Computed values

- m-HfO2, complex formed by Li at an interstitial site and an In atom occupying a Hf lattice site (Li_i–In_Hf): HSE06 (remark: some electrons of In_Hf–Li_i(-2) may be the host's own; some electrons of Li_i(-1) may be the host's own) binding energy Eb for Fermi level at the conduction band minimum (isolated defects minus complex) 0.28 eV
- Y3TeI7 (P3m1): r2SCAN+rVV10 exfoliation energy normalised by in-plane area 12.2 meV/Å^2, E_exf per atom 71 meV per atom, vacuum potential jump across the isolated layer 0.25 eV, overall nucleus-to-nucleus thickness of the 2D sheet 3.59 Å
- Pb2O3 (R-3), (0001) surface, ending in Pb over 3 O, from the bulk band edges: HSE06 VBM depth below vacuum 5.45 eV
- Mn2ZrF8·6H2O (C2/c): r2SCAN+U+rVV10 electron affinity of the monolayer 0.88 eV, overall nucleus-to-nucleus thickness of the 2D sheet 6.45 Å, interlayer distance in the bulk crystal 5.81 Å, shortest interlayer contact 1.64 Å